At the PW6B95-D3(BJ)//ωB97X-D3(BJ) level, gas-phase ligand exchange between Sn(CH3)2Cl2 and Al(CH3)3 to form Sn(CH3)3Cl and Al(CH3)2Cl (remark: not checked against measurements) shows a molar reaction enthalpy Δ_rH at T = 298 K of -59.7 kJ/mol.

At the HSE06-D3(BJ)//r²SCAN+rVV10 level, the etch step (*Si)GeH2Cl + H(g) → *Si• + GeH3Cl(g) (H• breaking the last Ge-Si back bond, from the Ge side) on H/Si(111) at a coverage of one H on every top-layer Si atom (1.15 nm² cell) (remark: its k-points omit Γ, so the gap may be too wide) shows a theoretical initial thin-slab band gap including surface states of 1.85 eV, a slab HOMO energy vs. vacuum before the reaction step of -5.58 eV, an E_LUMO (slab, before reaction, vs. vacuum) of -3.72 eV, a theoretical thin-slab band gap including surface states after the reaction step and removal of any gaseous product of 1.52 eV, an E_HOMO − E_vac of the slab (after the step, any gaseous product desorbed) of -5.30 eV and a lowest unoccupied eigenvalue of the reacted slab, referenced to the vacuum level, with no gas-phase products present of -3.78 eV.

According to r²SCAN, an O atom (bonded to 2 In and 1 Ga; 3.32 Å from the defect) at an O vacancy (charge 0; the missing O was bonded to 1 In, 1 Ga and 2 Zn; nearest metals Ga at 1.3 Å, Zn at 1.8 Å, Zn at 1.9 Å, In at 2.4 Å and In at 3.3 Å) in amorphous In-Ga-Zn oxide (In:Ga:Zn = 2:3:1) (remark: not checked against measurements; a learned potential made the glass; with the core hole its sign may differ) has a ΔE_B(O 1s, initial state) with respect to the pristine-film O average of -0.06 eV and an initial-state contribution to the O 1s binding energy shift, referenced to the same atom with no defect present of 0.09 eV.

According to r²SCAN, the Mo-H pair (Mo_W–H_i) in 2H-WS2 (2H polytype, at the measured lattice, charge -1, Cs symmetry, atom: the defect's H, with 1 S as neighbours) has an Einstein frequency along the stiffest axis (all other atoms fixed) of 1690 cm⁻¹, an Einstein wavenumber along the intermediate principal axis (all other atoms fixed) of 821 cm⁻¹ and an Einstein-oscillator wavenumber ν̃_E for one atom vibrating along its axis of smallest force constant in an otherwise rigid lattice of 718 cm⁻¹.

At the RPBE//rev-vdW-DF2 level, the Ni(CH2CHCH2)2* → Ni(CH2CHCH2)(CH2CHCH)* + H* reaction on Ni-precovered (22.9 Ni/nm²), Ni-terminated δ-Ni2Si(100) with axes b < a < c (1.05 nm² cell) (remark: the program warned about an electronic state) shows an apparent activation energy relative to the gas-phase reactant of -1.12 eV and a change in transition-state energy from the clean surface, with both energies relative to the gas of -0.57 eV.

At the r²SCAN+rVV10 level, the etch step (*N)2(*NH)GaBr → the surface without it + GaBr(g) (GaBr leaving; once the site has reacted with 1 HBr) on bare GaN(10-10) (0.99 nm² cell) (remark: it's only for a move to another site; the saddle covers only part of the step; the saddle may be that of another motion) shows a dipole change Δμ per cell along the outward surface normal (TS minus starting surface) of 0.38 e Å.

According to r²SCAN+rVV10, orthorhombic antipolar HfO2 (space group No. 61, Pbca) containing tin on 6.25% of its cation sites (clamped to the polar phase's (001) plane at -2% biaxial strain, in its own lowest orientation, one quasi-random Hf30Sn2O64 cell) has an average effective coordination number of Sn of 6.8, a mean bond length at Sn sites of 2.129 angstrom, an average effective coordination number of Hf of 6.8, a mean bond length at Hf sites of 2.135 angstrom, an average effective coordination number of O of 3.4 and a mean bond length at O sites of 2.132 angstrom.

At the r²SCAN on HSE06 geometries level, the C-Hf pair (C_Si–Hf_Si) in beta-Si3N4 (charge -3, spin 1/2, about C1 symmetry, nucleus: N with 1 C at 1.38 Å, 1 Si at 1.70 Å and 1 Hf at 2.03 Å, 1.38 Å from the atom with the most spin) (remark: in a test radical the isotropic part was over 25% off the all-electron value) shows an isotropic hyperfine parameter A_iso of ¹⁴N of 1.50 MHz and a ¹⁴N anisotropic hyperfine constant b (A∥ = a + 2b) of 4.41 MHz.

At the GGA-PBEsol level, random vacancies on the Al sublattice of cubic Al2La (space group Fd-3m) (5.9 per 100 lattice sites, or 9% of the Al sites) shows a minimum interatomic distance r_min for La-La pairs of 3.28 angstrom, a minimum interatomic distance r_min for La-Al pairs of 3.24 angstrom and a minimum interatomic distance r_min for Al-Al pairs of 2.74 angstrom.

According to r²SCAN, an extra Cl atom in amorphous Ti35Al15N50 (in one cell, at the highest saddle of the easiest endless path, with nearby atoms Al 2.14, Ti 2.32, Ti 2.36, Ti 2.63 Å away, without zero-point energy) (remark: not checked against measurements; the glass itself settled at a saddle, which makes this unsure; a cell of the glass isn't fully settled; the settled glass's own saddles weren't calculated, which makes the barrier unsure; one hop may have a higher saddle; an unconverged hop may be higher; for H in metallic glasses such barriers are mostly above the measured ones; a learned potential made the glass) has a per-atom activation energy of the permeation coefficient with Cl2 gas as the reference state of 1.89 eV.

According to rev-vdW-DF2, the band of the antisymmetric deformation of CH3 bonded to three Mo (mixed with the umbrella of CH3 bonded to three Mo; the lower in wavenumber of 2 such; one mode per cell) at the reacting site after the step InMe3 → InMe2* + Me* on clean Mo(110) surface (1.1 nm² cell) (remark: such values missed their lab check in r2SCAN+rVV10; the product may have lower forms) has a harmonic wavenumber of 1244 cm⁻¹.

According to HSE, Ge on Zr's site next to Y on Zr's site in monoclinic ZrO2 (space group P21/c) (charge 0, spin 1/2, about C1 symmetry, nucleus: Y with 7 O at 2.16 to 2.59 Å, part of the defect, 4.55 Å from the atom with the most spin) (remark: a lower, rearranged state exists; the isotropic part lacks core polarization) has an isotropic part of the ⁸⁹Y hyperfine tensor of -5.52 MHz and an axial component b of the ⁸⁹Y hyperfine tensor (where A∥ = a + 2b) of -1.37 MHz.

At the transition-state theory on rev-vdW-DF2//r²SCAN+rVV10 level, the etch step *NbF3 + *F → NbF4(g) (the Nb is an adatom, and takes F from the terrace) on Nb(110) with a terrace F density of 0.8 per nm² (1.23 nm² cell) (remark: not checked against measurements; a higher saddle may lie on the way; the products lie above the transition state) shows a log10 of the rate constant for crossing the barrier (in s⁻¹) at 25 °C of 8.3, a log10 of the rate constant for crossing the barrier (in s⁻¹) at 250 °C of 10.4 and a log10 of the rate constant for crossing the barrier (in s⁻¹) at 600 °C of 11.5.

At the r²SCAN+rVV10 level, the reaction Ge-Se + CH3OH → Ge-OCH3 + H-Se of one molecule with one Ge-Se bond in GeSe in the amorphous state (at one 2.4 Å bond picked as typical, with the attacked Ge bonded to 2 Se and 2 Ge, and the leaving Se to 2 Ge at an angle of 96° to the bond) (remark: barely checked against measurements; a learned potential made the glass; probably about 0.2 eV too low, to judge by coupled cluster on molecules) shows a transition-state energy relative to the gas-phase molecule and pristine glass of 2.36 eV and a barrier to reaction from the molecule's energetically most favourable state beside the bond of 3.08 eV.

According to HSE, a Co substitutional on Si in orthorhombic Si2N2O (space group Cmc2_1) (charge -2, spin 3/2, about C1 symmetry, nucleus: Co with 1 O at 1.87 Å and 3 N at 1.95 to 1.96 Å, part of the defect and with the most spin) (remark: transition-metal guests' couplings missed their lab check; the orbital term is left out, and may be large) has a ⁵⁹Co principal hyperfine coupling constant (smallest in magnitude) of -82.5 MHz, a cobalt-59 hyperfine coupling tensor eigenvalue with the second-largest absolute value of -145 MHz, a largest-magnitude principal value of the ⁵⁹Co hyperfine tensor of -160 MHz and a ⁵⁹Co isotropic HFC constant (core-electron contribution) of -219 MHz.

At the LAK ΔSCF on r²SCAN geometries level, a Zn atom (with a share of the trapped electrons; neighbours O at 1.94, 1.95 and 2.20 Å; nearest metal In at 2.61 Å; 4.12 Å from the defect) at interstitial H (charge -1; as a hydroxyl; nearest metals Ga at 2.4 Å, In at 2.5 Å, Ga at 2.7 Å, Zn at 2.7 Å and In at 2.7 Å) in amorphous indium gallium zinc oxide with an atomic ratio of In:Ga:Zn = 2:1:1 (remark: not checked against measurements; a learned potential made the glass; metals trap two of the electrons, and in HSE06 such forms are almost never as stable as charge +1; includes a lasting rearrangement of the glass; without the cell's charged background, about 0.2 eV higher per unit of positive charge) shows a Zn 2p chemical shift in binding energy, referenced to the average of all Zn sites in the defect-free film of 0.08 eV.

According to DD-PBE0 on HSE06 geometries, the F-vacancy pair (F_O–V_O) in rutile GeO2 (space group P4_2/mnm) (charge 0, spin 1/2, about C2v symmetry, nucleus: O with 3 Ge at 1.84 to 1.99 Å, 1.99 Å from the atom with the most spin, mean of 4 alike) has a ¹⁷O A_iso of -70.2 MHz, an electron–nuclear dipolar coupling constant T for ¹⁷O (A∥ = A_iso + 2T) of -7.43 MHz, a ¹⁷O C_Q of 7.49 MHz and an integrated spin magnetization in the atom's Voronoi volume of 0.048 electrons.

At the harmonic transition-state theory on rev-vdW-DF2 level, the surface reaction SiH3CH3* → SiH2CH3* + H* on silicon-terminated NiSi2(111) precovered with 5.2 CH2CHCH2/nm² (1.15 nm² cell) (remark: this method missed its lab check on clean surfaces' barriers; the surface itself rearranges; the layer has a lower arrangement that the search missed; the search may have missed a lower arrangement of the layer) shows a base-10 logarithm of the forward reaction rate constant in s⁻¹ at 200 °C of -3.6, a base-10 logarithm of the forward reaction rate constant in s⁻¹ at 300 °C of -1.1, a base-10 logarithm of the forward reaction rate constant in s⁻¹ at 400 °C of 0.6 and a log10 of the reverse rate coefficient in s⁻¹ per surface site at 300 °C, for unit coverages of the reacting species of -1.7.

At the r²SCAN level, a Se substitutional on O in cubic Dy2O3 shows a Q_Bader(Se), q = +6 of 1.90 e, a Q_Bader(Se), q = +4 of 0.79 e, a Q_Bader(Se), q = +2 of -0.31 e, a Q_Bader(Se), q = 0 of -1.23 e and a Q_Bader(Se), q = -1 of -1.25 e.

According to HSE06-D3(BJ), the band of the Si-N stretch of NH2 bonded to Si (mixed with the motion of the slab's own bonds; 4 modes per cell) at the reacting site after the step N-H* + HfCl4 → N-HfCl3* + HCl on α-cristobalite SiO2(101) slab bearing 4.9 NH2 per square nanometer of surface (1.6 nm² cell) (remark: such values missed their lab check in r2SCAN+rVV10; one of several forms of this termination; the product may have lower forms) has an intensity-weighted average harmonic wavenumber of 889 cm⁻¹.

According to r²SCAN+rVV10 with HSE06 band edges, a Sn substitutional on Se in triclinic ordered GeSe0.75S0.25 (space group P-1) (an ordered alloy, on the 2i site with 3 Ge neighbours at a mean 2.57 Å, in the growth that favours it most, with chemical potentials relative to the elements of -0.47 eV for Sn and -0.48 eV for Se) (remark: not checked against measurements) has an E_form at the VBM (q = +4) of 1.19 eV, an E_form at the VBM (q = +3) of 1.47 eV, an E_form at the VBM (q = +2) of 1.61 eV, an E_form at the VBM (q = +1) of 2.05 eV, an E_form at the VBM (q = 0) of 2.16 eV and a ΔH_f (E_F = E_VBM + E_g/2) of 2.16 eV.

According to CCSD(T)//ωB97X-D3(BJ), the gas-phase ion-pair formation e⁻ + MoCp(OH)2 → MoCp(OH)⁺ + OH⁻ + e⁻ (remark: not checked against measurements; a ground state's spin is unsure) has a thermochemical threshold at 0 K of 8.14 eV.

According to r²SCAN ΔSCF on r²SCAN+rVV10 geometries, an N atom (bonded to 2 C and Si, and to Cu of the surface) of intact adsorbed SiH2(NEt2)2 on bare Cu(111) (coverage 0.67 per nm²) (remark: its lab check passed, but had no case like this) has a N 1s BE (vs. E_F, one-point calibration to experiment) of 398.61 eV.

According to binary-encounter-Bethe (BEB) theory on G0W0 levels//ωB97X-D3(BJ), gaseous Co(CO)2(NO)(PMe3) (name: dicarbonyl(nitrosyl)(trimethylphosphine)cobalt) (remark: not checked against measurements; spin-contaminated) has a total ionisation cross section σ_ion for 8 eV electrons of 0.0687 Å², a total ionisation cross section σ_ion for 10 eV electrons of 0.735 Å², a total ionisation cross section σ_ion for 12 eV electrons of 1.57 Å², a total ionisation cross section σ_ion for 15 eV electrons of 3.22 Å², a total ionisation cross section σ_ion for 20 eV electrons of 8.28 Å² and a total ionisation cross section σ_ion for 30 eV electrons of 16.4 Å².

At the r²SCAN on HSE06 geometries level, the vacancy-vacancy pair (V_O–V_O) in monoclinic InGaZnO4 (space group P2/m) (Ga and Zn ordered in rows, charge +1, spin 1/2, on the O site with 3 In and 1 Zn at a mean 2.12 Å and the O site with 3 In and 1 Zn at a mean 2.12 Å, about C2h symmetry, nucleus: In with 4 O at 2.17 to 2.26 Å, 3.3 Å from the atom with the most spin, mean of 2 alike) (remark: this charge is never the stable one; the isotropic part lacks core polarization) shows a Fermi contact hyperfine parameter a of ¹¹⁵In of -299 MHz and an axial hyperfine parameter b for indium-115 (with A∥ = a + 2b) of 28.4 MHz.

According to HSE, a Ga vacancy near the interface of pseudomorphic Al0.5Ga0.5N on GaN(0001) (3.5 Å into the Al0.5Ga0.5N from interface 2, the N face, (000-1), of GaN against Al0.5Ga0.5N, at a site bonded to 4 N) (remark: one site in one model; the defect moves or rebonds away from this site) has an integrated spin density in charge state +4 of 1 μ_B, a smallest N-N interatomic distance across the vacant site (charge state +4) of 1.26 angstrom and a Hirshfeld spin on the main spin-bearing atom, N, q = +4 of 0.74 μ_B.

At the BEEF-vdW on rev-vdW-DF2 geometries level, an ordered monolayer of the thiol C11H25NS (R-SH → RS* + ½ H2, R = 11-aminoundecyl) on bare Ni(111) surface (4.81 molecules per nm², 1 per cell) (remark: this kind of calculation missed its lab check; such changes were mostly too negative) shows a work function change upon coating of -2.19 eV.

At the RPBE on rescaled r²SCAN geometries level, decohesion at a (0001) layer of aluminum atoms substituting for ruthenium in hexagonal Ru (space group P6_3/mmc) (7.9 Al per nm² or 1 per 2 primitive cells of the plane, neutral cell, cut between atomic planes 2.13 Å apart) (remark: not checked against measurements; may be of another magnetic state) shows a rigid ΔW_sep per Al atom (doped minus pure crystal) of -0.78 eV, a maximum traction under rigid separation (estimated at the r2SCAN peak-traction opening) of 29.6 GPa and a relative change in peak traction compared with the pure crystal, estimated at the r2SCAN peak opening of -15.3 %.

According to r²SCAN+rVV10, a free-standing (100) film of 6 cation layers cut from polar orthorhombic (Pca21) ZrO2 (polar axis c, 1×2 cell, bare, doped with 2 Dy for Zr and 1 O vacancy per 51 Å² cell, dopants in the second cation layer) (remark: this method missed its lab check; the doped film is only metastable; the doped film is only metastable with the dopants in the middle; includes a rearrangement of a face with the dopants in the middle) has a Dy segregation energy from the middle of the slab, negative values favourable of -0.133 eV per Dy.

At the detailed balance with unit sticking on optB88-vdW//rev-vdW-DF2 level, CH3I on (010)-oriented NiSi with a mixed Ni/Si terminating layer (crystal axes chosen so that b < a < c) (remark: the same calculation in rev-vdW-DF2 missed its lab check on binding energies) shows a log10 of the desorption rate constant in s⁻¹ at 200 °C of 8.4, a log10 of the desorption rate constant in s⁻¹ at 300 °C of 9.5 and a log10 of the desorption rate constant in s⁻¹ at 400 °C of 10.2.

At the r²SCAN level, the O-Si pair (O_As–Si_Al) in AlAs (charge 0, C3v symmetry, local vibrational mode: the 7th highest of 8, shared by the defect's O and Si, in a phonon gap) (remark: its lab check passed, but had no case like this) shows a harmonic wavenumber shift Δν on substituting ¹⁸O for ¹⁶O at the defect's oxygen site of -5.0 cm⁻¹ and a change in harmonic wavenumber when the defect's silicon-28 atom is replaced by silicon-30 of -3.8 cm⁻¹.

At the HSE06 on r²SCAN geometries level, an H atom (neighbours Ga at 1.56 Å (which has 3 O); nearest O at 2.69 and 2.71 Å) at an O vacancy holding one H (charge +1; as H on metal; the missing O was bonded to 3 Ga; nearest metals Ga at 1.6 Å, Ga at 2.8 Å, Ga at 2.9 Å, In at 3.1 Å and Ga at 3.5 Å) in amorphous In-Ga-O with In:Ga = 1:2 (remark: such values missed their lab check, which had only other elements; a learned potential made the glass) shows a C_Q(²H) of 0.079 MHz and a quadrupolar asymmetry of 0.10.